[the RPA on a second structure type (on r2SCAN's orbitals)] chalcopyrite ZGP (space group I-42d, tetragonal): E_rel (α-NaFeO2 type, RPA) = 414 meV atom⁻¹, unsigned energy difference vs. the polymorph isostructural with α-NaFeO2 (RPA) = 414 meV atom⁻¹
[the RPA on a second structure type (on r2SCAN's orbitals)] chalcopyrite magnesium silicon arsenide: E_rel (α-NaFeO2 type, RPA) = 266 meV atom⁻¹, unsigned energy difference vs. the polymorph isostructural with α-NaFeO2 (RPA) = 266 meV atom⁻¹
[the RPA on a second structure type (on r2SCAN's orbitals)] chalcopyrite copper gallium telluride: E_rel (α-NaFeO2 type, RPA) = 266 meV atom⁻¹, unsigned energy difference vs. the polymorph isostructural with α-NaFeO2 (RPA) = 266 meV atom⁻¹
[the RPA on a second structure type (on r2SCAN's orbitals)] AgCuI2 (space group I-42d, tetragonal): E_rel (α-NaFeO2 type, RPA) = 113 meV atom⁻¹, unsigned energy difference vs. the polymorph isostructural with α-NaFeO2 (RPA) = 113 meV atom⁻¹
[the RPA on a second structure type (on r2SCAN's orbitals)] chalcopyrite CdSiAs2 (space group I-42d): E_rel (α-NaFeO2 type, RPA) = 257 meV atom⁻¹, unsigned energy difference vs. the polymorph isostructural with α-NaFeO2 (RPA) = 257 meV atom⁻¹
[the RPA on a second structure type (on r2SCAN's orbitals)] CuAlTe2 (space group I-42d): E_rel (α-NaFeO2 type, RPA) = 254 meV atom⁻¹, unsigned energy difference vs. the polymorph isostructural with α-NaFeO2 (RPA) = 254 meV atom⁻¹